ordered Sn<sub>0.25</sub>Si<sub>0.75</sub>C (P-43m), phosphorus on the tin site (P<sub>Sn</sub>), 1 in 4 by DFT (LDA) (remark: doubtful) -> M<sub>tot</sub> per cell 0.003 μ_B, max. atomic spin moment m<sub>s</sub> 0.000 μ_B
ordered In<sub>0.8</sub>Al<sub>0.2</sub>P<sub>0.2</sub>As<sub>0.8</sub> (Imm2) by PET-OMat-S (machine-learned potential) -> formation energy from the elements -0.28 eV per atom
Ga3AsSb2 (Imm2), (010) surface, 19.3 Å film by PBEsol+D3(BJ) -> computed smallest direct gap 0.213 eV
Sc2O3 (R-3c), (0001) surface, 7.2 Å film by DFT (r2SCAN) -> ionisation energy 8.72 eV
Ti2CS (P63/mmc), (11-20) surface, 4.7 Å film by DFT-PBEsol -> WF 3.89 eV
ordered Ta<sub>0.5</sub>Nb<sub>0.5</sub>Al<sub>3</sub> (C2/m), (010) face, 3.8 Å film by DFT (r2SCAN) -> mean density of states in a window of roughly ±0.2 eV centred on E<sub>F</sub> 0.892 states/eV per atom
ordered Sc<sub>0.5</sub>Ga<sub>0.5</sub>N (R-3m), neutral gallium-site vacancy (V<sub>Ga</sub>), under +1% of biaxial strain in the (0001) plane ({111} on the underlying cubic axes), 28-atom cell by DFT (LDA) (remark: doubtful) -> M<sub>tot</sub> per cell 0.078 μ_B, max. atomic spin moment m<sub>s</sub> 0.004 μ_B
beta-LiPb (Pm-3m), (110) surface, 7.6 Å film by DFT-PBE -> average nearest-neighbor distance 3.058 Å, height difference between the highest and lowest nuclei in the film 5.170 Å, separation of the closest pair of atoms 3.029 Å
PtCu3 (C2/m), (010) surface, 6.8 Å film by DFT-PBEsol -> average nearest-neighbor distance 2.493 Å, height difference between the highest and lowest nuclei in the film 5.235 Å, separation of the closest pair of atoms 2.466 Å
Pb<sub>2</sub>Mo (P3<sub>1</sub>12), tin on the lead site (Sn<sub>Pb</sub>), 1 in 18 by DFT-PBEsol -> cell parameter a 5.428 Å, lattice constant c 7.554 Å, average of the 14 shortest interatomic distances from the doping site 3.224 Å, ΔV<sub>atom</sub>/V<sub>atom</sub> -0.581 %
Cd<sub>4</sub>BeSe<sub>2</sub>Te<sub>3</sub> (Cm), (010) face, 6.5 Å film by DFT-PBEsol -> surface energy 0.32 J/m²
ordered Na<sub>0.5</sub>Li<sub>0.5</sub>Ta<sub>0.5</sub>Nb<sub>0.5</sub>O<sub>3</sub> (R3) by SevenNet-0 (machine-learned potential) -> second-order elastic constant C<sub>44</sub> 42.09 GPa, maximum zone-centre vibrational frequency of the computational cell 886.7 cm⁻¹, energy of mixing ΔE<sub>mix</sub> (reference states: Li<sub>2</sub>TaNbO<sub>6</sub> and Na<sub>2</sub>TaNbO<sub>6</sub>, both in space group R3) 14.35 meV/atom, ν<sub>VRH</sub> 0.281, polycrystalline longitudinal sound velocity 5.398 km/s, polycrystalline transverse sound velocity 2.981 km/s
PdPtBr2Cl2, sheet by r2SCAN+D3(BJ)-ATM+SOC (remark: doubtful: it includes the strain energy of another functional's geometry) -> formation energy from the elements -0.48 eV per atom
IrPtSi2 (P21/m), (001) surface, 6.1 Å film by optB86b-vdW -> mean density of states in a window of roughly ±0.2 eV centred on E<sub>F</sub> 0.386 states/eV per atom
TaSi<sub>3</sub>C<sub>4</sub> (P3m1), neutral silicon-site vacancy (V<sub>Si</sub>) (site 2 of 3), 32-atom cell by AM05 -> mean density of states in a window of roughly ±0.4 eV centred on E<sub>F</sub> 0.246 states/eV per atom
ordered Hf<sub>0.5</sub>Zr<sub>0.5</sub>SiSe (Imma) by DFT-PBEsol -> crystallographic density D<sub>x</sub> 7.506 g/cm³, average nearest-neighbor distance 2.658 Å, cell parameter a 5.048 Å, cell length b 5.048 Å, lattice constant c 16.80 Å, average distance between Zr and its 9 nearest neighbours 2.795 Å
AuNi<sub>2</sub> (C2/m), (100) face, 6.5 Å film by MACE-MPA-0 (machine-learned potential) -> surface energy 0.96 J/m²
Ti2O, (10-10) film, about 10 Å thick, with Ge for the outermost Ti by PBEsol+U -> mean density of states in a window of roughly ±0.2 eV centred on E<sub>F</sub> 0.495 states/eV per atom
In3AsSb2 (Imm2), (100) surface, 4.6 Å film by PBEsol+D3 -> electron affinity χ 3.62 eV
hexagonal lanthanum oxide (P-3m1) by MACE-MPA-0+D3(BJ) (machine-learned potential) -> formation energy from the elements -3.68 eV per atom; vs observed: formation enthalpy = -1794.1 kJ/mol, or -3.7189 eV/atom (298 K)
AlGa<sub>5</sub>P<sub>3</sub>Sb<sub>3</sub> (P3m1) by WC -> computed E<sub>gap</sub> (HOMO-LUMO) 0.000 eV
ordered Zn<sub>0.4</sub>Cd<sub>0.6</sub>S<sub>0.6</sub>Se<sub>0.4</sub> (Cm) by revPBE+D3(BJ) (remark: doubtful: it includes the strain energy of another functional's geometry) -> energy of mixing ΔE<sub>mix</sub> (reference states: Cd<sub>5</sub>S<sub>3</sub>Se<sub>2</sub> and Zn<sub>5</sub>S<sub>3</sub>Se<sub>2</sub>, both in space group Cm) 9.896 meV/atom
CrSi2-type tantalum digermanide, (0001) face, 6.7 Å film by BLYP (remark: doubtful: it includes the strain energy of another functional's geometry) -> surface energy 1.05 J/m²
ordered ZnSe<sub>0.5</sub>Te<sub>0.5</sub> (P2) by DFT (r2SCAN) -> V/N 23.2 A^3/atom
Sn<sub>2</sub>NbS<sub>6</sub> (P-3m1), selenium on the sulfur site (Se<sub>S</sub>) (site 1 of 3), 1 in 24 by MACE-MPA-0 (machine-learned potential) (remark: doubtful: it includes the strain energy of another functional's geometry) -> energy of substitution 0.17 eV
zinc-blende gallium antimonide, (110) face, 4.4 Å film by DFT-PBE -> average nearest-neighbor distance 2.647 Å, height difference between the highest and lowest nuclei in the film 2.788 Å, separation of the closest pair of atoms 2.647 Å
GaMnGe (P4/nmm), (100) face, 3.9 Å film by DFT-PBEsol -> WF 4.36 eV
TiPBr (Pmmn), two-dimensional structure, 2 layers by PBE+D3(BJ) -> average nearest-neighbor distance 2.476 Å, distance between the outermost atomic planes 13.18 Å, mean interlayer spacing ⟨d⟩ 7.649 Å
niobium phosphide (I4<sub>1</sub>md), (110) face, 14.2 Å film by HSE03 (remark: doubtful: the step to a band edge, which was taken from another method's bands, may not hold here) -> electron affinity χ 3.74 eV
Sc3GaAl2N6 (P1), In substituting for Al (site 1 of 2), 1 in 4 by optB86b-vdW (remark: doubtful: it includes the strain energy of another functional's geometry) -> energy of substitution 3.04 eV
ordered Mg<sub>0.25</sub>Zn<sub>0.25</sub>Hg<sub>0.5</sub>Te (I-4) by DFT-PBE -> average electron effective mass 0.05 m₀
tetragonal silver gallium sulfide, (110) face, 8.2 Å film by DFT (LDA) (remark: doubtful: it includes the strain energy of another functional's geometry) -> surface energy 0.56 J/m²